Simulation summary

An O atom (bonded to 2 In and 1 Zn; 3.27 Å from the defect) at an O vacancy holding one H (charge -1; as H on metal; the missing O was bonded to 2 Ga and 2 Zn; nearest metals Zn at 2.0 Å, Ga at 2.0 Å, Zn at 2.0 Å, Ga at 2.4 Å and Zn at 3.3 Å) in a-InGaZnO4 was studied in LAK on r2SCAN geometries (remark: such values missed their lab check; a learned potential made the glass; metals trap two of the electrons, and in HSE06 such forms are almost never as stable as charge +1), where its C_Q (e²qQ/h) of ¹⁷O equals 4.25 MHz.